Computed values

r²SCAN molecular dynamics predicts that one impact of a neutral 5 eV H atom on NH2/NH-terminated amorphous Si3N4 after structural rearrangement (incident along the normal, aimed at a point 0.1 Å from the highest Si atom, on a line that passes 0.60 Å from H 0.7 Å above the top and 0.66 Å from N at the top, slab at 0 K, at the moment of the greatest force on the projectile) (remark: one trajectory, not a mean; a learned potential made the glass) has a force on the projectile of 6.2 eV/Å, a distance from the projectile to the nearest H atom of 0.82 Å, a depth of the projectile (below the host's highest atom, negative above it) of -1.08 Å and a kinetic energy of the projectile of 2.58 eV.
rev-vdW-DF2 predicts that Al(CH3CH(CH2)CH3)3 adsorbed on Al/Ni-terminated NiAl(110) precovered with 3.0 (EtCp) per nm² (1.64 nm² cell) (remark: this method missed its lab check on clean surfaces; an adsorbed state may be short-lived; it binds differently on the clean surface) has a change in adsorption energy from the clean surface (positive if weaker) of 0.38 eV.
r²SCAN molecular dynamics gives one impact of a neutral 25 eV Ar atom on initially bare TiN(100), after adding 8.4 Cl per nm² (incident along the normal, on a line that passes 1.36 Å from Cl 2.2 Å above the top and 1.01 Å from N 0.3 Å below the top, slab at 0 K, depths below the host's highest atom, negative above it) (remark: one trajectory, not a mean) a kinetic energy of the slab (at 41 fs) of 6.37 eV, a kinetic energy of the slab (at 50.6 fs) of 7.75 eV, a kinetic energy of the slab (at 56.1 fs) of 8.42 eV, a kinetic energy of the slab (at 67.5 fs) of 10.39 eV, a kinetic energy of the slab (at 114.2 fs) of 9.37 eV and a kinetic energy of the slab (at 153.5 fs) of 10.73 eV.
TASK gives oxygen interstitial near the heterointerface of an amorphous HfO2 film on amorphous In3GaZn2O8 (0.5 Å into the amorphous In3GaZn2O8 from interface 2, bonded to 1 Hf + 1 O + 2 Zn at charge 0, bonded to 2 Hf + 1 Zn at charge -2) (remark: one site in one model; shallow levels aren't counted; includes a wider rearrangement of the stack; the defect moves or rebonds away from this site) a stable charge with the Fermi level at the VBM of amorphous In3GaZn2O8 of 0.00 e and a stable charge with the Fermi level at the CBM of amorphous In3GaZn2O8 of -2 e.
r²SCAN+rVV10 on rescaled r²SCAN geometries gives I at a vacancy trap on the Ir sublattice of IrAl (#221) (I next to 8 Al and 6 Ir, including the vacancy's formation, I taken from I2 gas, removed Ir referred to the pure element) (remark: not checked against measurements; the real crystal is probably full of vacancies, unlike this ideal one) a solution energy (without zero-point energy) of 8.46 eV and a solution energy (with zero-point energy from r2SCAN) of 8.48 eV.
r²SCAN ΔSCF on r²SCAN+rVV10 geometries predicts that a surface Rh atom (bonded to 9 Rh, and to C of the adsorbate; 0.1 Å above the adsorbate-free surface's top heavy atom) beside the adsorbed product of the step OMe* → O* + CH3* (earlier: OMe is adsorbed alone) on pristine Rh(111) (coverage 1.01 per nm²) (remark: the product may have lower forms) has a core-level Rh 3d5/2 binding energy (from the Fermi level, calibrated to one measured line) of 307.11 eV, a core-level Rh 3d5/2 binding-energy shift (relative to the substrate's own line) of -0.11 eV, an initial-state part of the Rh 3d5/2 shift (relative to the substrate's own line) of -0.25 eV and a final-state (screening) part of the Rh 3d5/2 shift (relative to the substrate's own line) of 0.14 eV.
CCSD(T)//PBE0-D3(BJ) predicts that the gas-phase reaction CH2CCHCHCHCCH → CH2CCHCCCCH + H2 (remark: not checked against measurements) has a reaction enthalpy at 298 K of 177.5 kJ/mol.
r²SCAN+rVV10 gives the reaction HfCl2* + F* + SiCl4(g) → HfCl3* + SiFCl3(g) at a top Hf atom (originally bonded to 6 F) on HfF4(-111) surface (1.78 nm² cell) (remark: not checked against measurements; a state may be metastable) a reaction energy of the ligand's uptake of -0.01 eV.
r²SCAN ΔSCF predicts that In(Hf)-Si(Hf) in monoclinic hafnium oxide (#14) (charge -1, atom: In with 7 O at 2.08 to 2.39 Å, part of the defect) (remark: such values missed their lab check, which had only other elements) has a core-level In 3d binding-energy shift (relative to In on Hf's site at charge -1) of 0.39 eV, an initial-state part of the In 3d shift (relative to In on Hf's site at charge -1) of 0.38 eV and a final-state (screening) part of the In 3d shift (relative to In on Hf's site at charge -1) of 0.01 eV.
RPBE ΔSCF on r²SCAN+rVV10 geometries predicts that a W atom (bonded to 5 Cl, and to N and 2 Ta of the surface) of intact adsorbed WCl5 on structurally distorted (100)-oriented cubic TaN with a bare surface (coverage 0.65 per nm²) (remark: its lab check passed, but had no case like this; the thin slab distorts; the surface is metastable, as it has a lower form; the slab is probably too thin, so it may be 0.4 eV off; its calibration, in a metal, may not carry over; less sure for a transition metal in a compound) has a core-level W 4f7/2 binding energy (from the Fermi level, calibrated to one measured line) of 31.97 eV.
PBE0-D3(BJ)/SMD//B3LYP-D4 gives the Si-N bond-breaking reaction in wet etching of silicon nitride (modeled as a Si(NH2)F2-N(SiH3)2 cluster) by aqueous HF2⁻ with NH4⁺ (3 further explicit waters, etchant at 1 mol/L, its parts already together, associative path) (remark: this method missed its lab check; probably overstates the barrier, as another protonated group would leave first; ωB97M-V's Si-N barriers are far below those from measured etch rates) a Gibbs energy barrier at 25 °C (largest rise from the reactants or any minimum reached first) of 39.2 kJ/mol and a log10 of the Eyring rate per bond in s⁻¹ (25 °C, 1 mol/L of preassociated etchant) of 5.9.
rev-vdW-DF2 predicts that Ni2Al3(10-11) (Al termination) with an adlayer of pentane-2,4-dionate (1.21 nm² cell, acac: acetylacetonate) (remark: not checked against measurements; a forced packing, past saturation) has a mean formation energy per adsorbate (4.1 per nm², against CH4(g), H2O(g) and H2(g)) of 3.24 eV.